Simulation summary

With r2SCAN, we obtain for trigonal BaMgZnN₂ (P3̄m1, no. 164) a net magnetization of 0.0 μB per atom.